DFT results

[PBEsol] ordered In0.75Ga0.25As (P-43m), neutral As monovacancy (V_As), 32-atom supercell, referenced to the pure elements (remark: doubtful: it includes the strain energy of another functional's geometry): E_form = 2.49 eV
[rSCAN] molybdenum sulfoselenide, isolated sheet (remark: doubtful: it includes the strain energy of another functional's geometry): formation energy = -0.85 eV atom⁻¹
[r2SCAN+D3(BJ)] In2AsBi (P4mm): N(E) within ~0.2 eV of E_F = 0.220 states/eV per atom, average electron speed at the Fermi level = 5.383 10⁵ m/s
[PBEsol+U] cobaltous carbonate (R-3c) (remark: not the ground state): maximum local spin moment = 2.722 Bohr magnetons
[PBE0+D3(BJ)] wurtzite silver monobromide, (11-20)-oriented surface, 8.7 Å thick layer: calculated electronic band gap = 3.63 eV [measured: bulk AgBr (Fm-3m): band gap = 2.81 eV]
[PBEsol] B-ditantalum pentoxide: harmonic mean of the directional hole effective masses = 3.875 m_0
[SevenNet-0 (machine-learned potential)] ordered YSc3Al0.5In0.5N5 (Pm): formation energy = -1.57 eV atom⁻¹
[optB88-vdW] ordered In0.75Ga0.25Te0.25Se0.75 (Cm), isolated sheet, 1 layer thick (remark: doubtful): E_vac − E_VBM = 6.14 eV
[PBEsol] In2Ga4AsSb5 (Pm), neutral Ga monovacancy (V_Ga) (site 3 of 4), calculated in a cell of 24 atoms: N(E) within ~0.4 eV of E_F = 0.204 states/eV per atom
[PBE] Ge2ScBiSeTe4 (Cm): mean atomic volume = 31.4 Å3/atom
[PBE] δ-tungsten mononitride, (11-20)-oriented surface, 5.7 Å thick layer: WF = 4.43 eV [measured: WN (phase not stated): work function = 5 eV (capacitor top electrode material)]
[r2SCAN+D3(BJ)] WVS2Se2 (P3m1), P substituting for S (next to 3 V), 12.5% P: lattice parameter along the a axis = 3.251 Å, cell length c = 12.41 Å, average distance from the dopant site to its 3 nearest neighbors = 2.323 Å, per-atom volume change ΔV/V_0 = -0.301 %
[SevenNet-0 (machine-learned potential)] indium trifluoride (R-3c), Sn replacing In (Sn_In), 1 in every 8 substituted: ΔE_sub = 0.11 eV
[PBE+D4] ordered AlIn0.5Ga0.5O3 (R3), neutral Al antisite on the Ga site (Al_Ga), 40-atom supercell, referenced to the pure elements (remark: doubtful: it includes the strain energy of another functional's geometry): E_form = -2.86 eV
[HSEsol] BiSb3Se2Te4, neutral Sb antisite on the Se site (Sb_Se) (next to 1 Bi and 5 Sb) in a sheet, calculated in a cell of 20 atoms (remark: doubtful): cell spin magnetic moment = 0.500 Bohr magnetons, maximum local spin moment = 0.077 Bohr magnetons
[PBEsol] ordered Hf0.2Zr0.8N (C2/m), O replacing N (O_N) (site 1 of 3), 1 in every 15 substituted: lattice parameter along the a axis = 5.561 Å, b = 3.212 Å, cell length c = 13.26 Å, average distance from the dopant site to its 6 nearest neighbors = 2.347 Å, per-atom volume change ΔV/V_0 = 0.089 %